First-principles data

Compound; Case; Theory; Remark; Reaction energy for La doping that consumes hexagonal La₂O₃ and yields monoclinic HfO₂ [eV per La]
a free-standing (001) film of 6 cation layers cut from polar orthorhombic (Pca21) HfO2; polar axis c, 1×2 cell, with 2 × (OH⁻ added on the positive face and H⁺ added on the negative face), doped with 2 La for Hf and 1 O vacancy per 52 Å² cell, dopants in the outermost cation layer at the polarization's negative face; LDA on r²SCAN+rVV10 geometries; "not checked against measurements; includes a lasting rearrangement of the host"; -0.874